{"compound": "hexagonal Hf2Fe3Sn(10-10) slab", "space_group": "P63/mmc", "system": "8.8 Å film", "method": "HSE06", "theoretical bandgap [eV]": 0.0}